Computed values

| compound | symmetry | system | method | remark | result | lab value |
|---|---|---|---|---|---|---|
| potassium palladium oxide K2PdO2 | Cmc21 | - | MACE-MPA-0 (machine-learned potential) | - | wavenumber of the lowest-lying optical phonon at the Brillouin zone centre (negative if imaginary) 20.07 1/cm | - |
| C6Cl4S4 | P21/c | - | mBEEF | doubtful: it includes the strain energy of another functional's geometry | formation energy 0.10 eV atom⁻¹ | - |
| Ti-Nb-Co-Al compound TiNbCo3Al3 | Pmm2 | using the TiNbRu3Al3 cell parameters | BLYP | - | net magnetization 0.29 μ_B/atom | - |
| zirconium nickel germanide Zr4Ni7Ge6 | Im-3m | - | DFT-r2SCAN | - | formation energy -0.64 eV atom⁻¹ | - |
| Rh5TlAl4 | P4/mmm | - | PET-OMat-S (machine-learned potential) | - | bulk modulus K 166 GPa | - |
| Sc-Pt-Au-Cu compound ScPtAuCu | Pmmm | - | DFT-HSE06 | - | density of states within about 0.2 eV of the Fermi energy 0.464 states/eV per atom; ⟨vF⟩ 5.496 10⁵ m/s | - |
| Zn3PdGa2Al3 | P-62m | - | optB88-vdW | doubtful | density of states within about 0.2 eV of the Fermi energy 0.382 states/eV per atom | - |
| Zn2Ge2PAs3 | Amm2 | - | DFT-r2SCAN | - | density of states within about 0.4 eV of the Fermi energy 0.140 states/eV per atom; ΔE relative to the C2 configuration 72.30 meV per atom | - |
| TiNb2Ru4Al | R-3m | +2% biaxial strain in the (0001) plane | r2SCAN+D3(BJ)-ATM | - | density of states within about 0.2 eV of the Fermi energy 0.433 states/eV per atom; energy difference ΔE with respect to the unstrained lattice 14.74 meV per atom; direction-averaged in-plane stress σip (positive for tension) 7.851 GPa | - |
| HfNi3Si4 | Pm | -4.5% biaxial strain in the (010) plane | MS2 | - | density of states within about 0.2 eV of the Fermi energy 0.455 states/eV per atom | - |
| Ti3Co2PdSi3 | Cm | - | PET-OMat-S (machine-learned potential) | - | bulk modulus K 138 GPa | - |
| D022 NbAl3 | - | (110)-plane biaxial strain: +2%, cell clamped out of plane | DFT-r2SCAN | - | calculated band gap 0.00 eV | unstrained NbAl3 (tI8 (Al3Ti type), I4/mmm): band gap = 0 eV (a metal, no gap) |